Calculated properties

Crystal  Symmetry  Method  Result
copper gold sulfide CuAuS  Cmcm, No. 63  DFT-r2SCAN  electron density of states mass 0.48 m_e; effective density of conduction states at 300 K 8.2e+18 per cm³; distance to the next conduction band 0.92 eV; hole mass 1.1 m_e; hole density of states mass 4.7 m_e; effective density of valence states at 300 K 2.6e+20 per cm³
NdFeSi2  Cmcm  DFT-r2SCAN  elastic constant (C11) 180 GPa; elastic constant (C12) 57.7 GPa; elastic constant (C13) 62.7 GPa; elastic constant (C22) 185 GPa; elastic constant (C23) 77.4 GPa; elastic constant (C33) 180 GPa